First-principles data

According to DFT-HSE06, P_{B} in La2Pd6B (R-3m, no. 166) (1 of 4 replaced) has an energy of substitution of -1.43 eV. According to DFT-HSE06, Na_{Al} (site 1 of 2) in CaAl2O4 (P2_1/m, no. 11) (1 of 8 replaced) (remark: doubtful: it includes the strain energy of another functional's geometry) has an energy of substitution of 9.65 eV. According to DFT-HSE06, Ge substituting for Sn (site 1 of 2) in BaSrSn2Se4 (P2/m) (1 in 8) (remark: doubtful: it includes the strain energy of another functional's geometry) has an energy of substitution of 0.61 eV. At the optB86b-vdW level, Pt_{Pd} in CaMgPd2Si2 (P-3m1, no. 164) (1 of 18 replaced) (remark: doubtful: it includes the strain energy of another functional's geometry) shows an energy of substitution of -0.52 eV. According to SevenNet-l3i5 (machine-learned potential), Ba_{La} in monoclinic LaTaO4 (P2_1/c, no. 14) (1 of 4 replaced) has an energy of substitution of 3.89 eV. According to DFT-r2SCAN, Pb_{Sb} (site 2 of 2) in a sheet of InSbSe (1 of 12 replaced) has an energy of substitution of 0.95 eV. According to DFT-r2SCAN, Y_{La} in LaIr2Al3 (P6/mmm, no. 191) (1 of 6 replaced) has an energy of substitution of -0.39 eV. At the SevenNet-0 (machine-learned potential) level, Lu substituting for Sc in Sc2MoSi2 (P4/mbm) (1 in 12) shows an energy of substitution of 0.26 eV. At the PET-OMat-S (machine-learned potential) level, Mo_{Ta} (site 1 of 3) in TiTa3Nb2C3 (P3m1, no. 156) (1 of 12 replaced) shows an energy of substitution of 0.55 eV. According to DFT-HSE06, Cl_{Br} (site 1 of 2) in CsYIn2Br6 (R3, no. 146) (1 of 18 replaced) (remark: doubtful: it includes the strain energy of another functional's geometry) has an energy of substitution of -0.34 eV. At the DFT (LDA) level, Re substituting for Sr in infinite-layer SrCuO2 (P4/mmm) (1 in 8) (remark: doubtful: it includes the strain energy of another functional's geometry) shows an energy of substitution of 4.60 eV. According to optPBE-vdW, In_{Al} in Au7Al3 (P6_3mc, no. 186) (1 of 12 replaced) (remark: doubtful: it includes the strain energy of another functional's geometry) has an energy of substitution of 0.72 eV.